Calculated properties

Calculations on an O atom (bonded to 2 In and 1 Zn; 2.41 Å from the defect) at an O vacancy holding two H (charge +2; as one H on metal and a hydroxyl; the missing O was bonded to 2 In and 1 Ga; nearest metals Ga at 1.7 Å, In at 2.0 Å, In at 2.3 Å, In at 3.6 Å and Zn at 4.6 Å) in low-density a-InGaZnO4 (ρ = 4.75 g/cm³) with HSE06 on r²SCAN geometries (remark: such values missed their lab check; a learned potential made the glass) yield a quadrupole coupling C_Q of ¹⁷O of 7.11 MHz.
With r2SCAN meta-GGA, we obtain for an O atom (bonded to 3 In at 2.05 to 2.17 Å) in amorphous In-Zn oxide (In:Zn = 5:1) (defect-free, quenched sample 2) (remark: such values missed their lab check; a learned potential made the glass) a quadrupole coupling C_Q of ¹⁷O of 5.25 MHz and a field-gradient asymmetry η of 0.67.